| compound | symmetry | case | method | remark | result |
|---|---|---|---|---|---|
| GaInZnO4 | R3m, no. 160 | Sc incorporated on the In sublattice, ordered structure, neutral charge state | DFT (PBEsol) | - | on-site force constant of Sc along the softest direction 7.5 eV/Å²; on-site force constant of Sc along the intermediate principal axis 14.5 eV/Å²; Sc self-force constant along the stiffest principal axis 14.5 eV/Å² |
| CHC* → CH* + C* on N-precovered Ru(0001) (3.9 N/nm²) | - | 1.02 nm² surface supercell | rev-vdW-DF2 | not checked against measurements; the layer rearranges into a higher form than its reference, and a lower one may exist; the search may have missed a lower arrangement of the layer | ΔE_r (each adsorbed species calculated separately) 0.33 eV |
| Si-N bond-breaking reaction in wet etching of silicon nitride by aqueous HF plus H3O⁺ (cluster model SiF3-NH2) | - | reactants plus 3 explicit H2O, preformed etchant complex conc. 1 M, associative mechanism, alt. to lowest path found | DLPNO-CCSD(T)/CBS//B3LYP-D4 plus ωB97M-V/SMD solvation | this method missed its lab check; ωB97M-V's Si-N barriers are far below those from measured etch rates | Gibbs free energy barrier at 25 °C (largest rise from the reactants or any preceding minimum) 64.7 kJ/mol |
| antiparallel bilayer of WSi2N4 on MoSi2N4 sliding from AbBcBbA BaAcAaB to AbBcBbA CbBaBbC stacking | - | atomic planes listed from the bottom, A/B/C for anions, layers strained to share one in-plane unit cell | rev-vdW-DF2 | not checked against measurements | cell parameter a 2.906 angstrom; change in the electrostatic potential jump, upper minus lower vacuum 0.5 mV; switchable vertical polarization in 2D (half the absolute difference in areal dipole density between the two states) 0.002 pC/m |
| splitting of chemisorbed AlF3 into adsorbed AlF2 and a fluorine adatom on Al-terminated RuAl(100) | - | - | optB88-vdW//rev-vdW-DF2 | the same calculation in rev-vdW-DF2 missed its lab check | activation energy (E_a) relative to the adsorbed reactant state 1.04 eV; transition-state energy relative to the gas-phase reactant -1.75 eV |
| fluorinated (-111) facet of m-HfO2 (θ_F = 18.3 nm⁻²) | - | surface Hf atom (bonded to 4 F and 4 O; 2.2 Å below the adsorbate-free surface's top heavy atom; one of 2 alike) beside intact adsorbed pyridine, at a coverage of 0.76/nm² | r2SCAN on r2SCAN+rVV10 geometries | the surface is metastable, as it has a lower form; a bond of the surface opens | ground-state QTAIM charge of Hf 2.73 e; atoms-in-molecules (AIM) charge on Hf with the core vacancy present and its charge counted 2.92 e; highest minus lowest initial-state Hf 4f7/2 core-level shift (CLS) among like atoms 0.07 eV |
| diamond (C) | - | Pt at a substitutional site, using elemental reference phases for the atomic chemical potentials | rev-vdW-DF2 with HSE06 band edges | not converged with the cell's size; not checked against measurements | E_form (E_F at midgap) 12.97 eV; thermodynamically stable charge state at E_F = E_VBM + E_g/2 0.00 e |
| short-circuited VN(111)/HfO2(001)/VN(111) capacitor with a polar Pca2_1 film and V-terminated electrodes | - | 8-cation-layer film, NaCl-type VN coherently strained to it, single domain, atomically abrupt interfaces, cubic fluorite as the polarization reference | PBEsol with a finer k-mesh on r2SCAN+rVV10 geometries | the same calculation in HSE06 missed its lab check | electron Schottky barrier height with polarization pointing away from the interface 1.30 eV; electron barrier height for polarization directed toward the interface 1.61 eV; hole injection barrier at the electrode from which the polarization points away 3.11 eV; hole barrier height for polarization directed toward the interface 2.80 eV |